First-principles data

Calculations on KCe₂NbO₆ [C2/m, no. 12] with r2SCAN+U yield a magnetic moment of 0.0 Bohr magnetons per atom.
Calculations on MgNb₄S₈ [P6₃/mmc, no. 194] with DFT (r2SCAN) yield a distance between the nearest niobium and sulfur atoms of 2.45 angstrom and a distance between the nearest magnesium and sulfur atoms of 2.57 angstrom.
With DFT (r2SCAN), we obtain for Y₅PdCu₄ [P4/mmm, no. 123] an unscreened Drude plasma frequency ħω_p of 4.76 eV, a minimum unscreened ħω_p over polarizations of 3.83 eV, a lowest plasmon frequency of 10.33 eV, a localized surface plasmon resonance quality factor −ε_1/ε_2 at 633 nm of 0.70, a fraction of incident sunlight absorbed by an opaque specimen of 38 % and a T_lum (film thickness 10 nm) of 53 %.
With r2SCAN+U, we obtain for Ca₂CoZrO₆ [P2₁/c, no. 14] a conduction-band effective mass of 0.82 m0.